Crystal & Symmetry & Case & Method & Remark & Overall energy of reaction per atom etched [eV] \\
\hline
solid GaF$_3$ & R-3c & etch reaction GaF3(s) + N2H4(g) → GaF3(N2H4)(g) & r²SCAN+rVV10 & - & 1.13 \\
fluorinated monoclinic HfO2(-111), with 18.3 F per nm² & - & reaction Hf* + 4 F* + 4 C2H6(g) → Hf vacancy + Hf(C2H5)4(g) + 4 HF(g) at a top Hf atom (originally bonded to 6 F; already out on the surface, 6.3 Å from its lattice site), in a rebuilt form of the surface, 1.31 nm² cell & ωB97M-V//r²SCAN+rVV10 & r2SCAN+rVV10 missed its lab check on which materials etch; the surface has many rebuilt forms, and lower ones may exist; the surface is metastable, as it has a lower form & 12.54 \\
α-AlF3(01-12) at its sixfold site & - & reaction Al* + 3 F* + 3 H(Me2amd)(g) → Al vacancy + Al(Me2amd)3(g) + 3 HF(g) (Me2amd = N,N'-dimethylacetamidinate) at a top Al atom (originally bonded to 6 F), 1.92 nm² cell & RPBE//r²SCAN+rVV10 & r2SCAN+rVV10 missed its lab check on which materials etch & 4.87 \\
(101) facet of anatase TiO$_2$, fluorinated with 10.3 F per nm² & - & reaction Ti* + 4 F* + 4 HCOOH(g) → Ti vacancy + Ti(HCOO)4(g) + 4 HF(g) at a top Ti atom (originally bonded to 4 O and 2 F), simulation cell with a 1.16 nm² cross-section parallel to the surface & r²SCAN+rVV10 & this method missed its lab check on which materials etch & 5.10 \\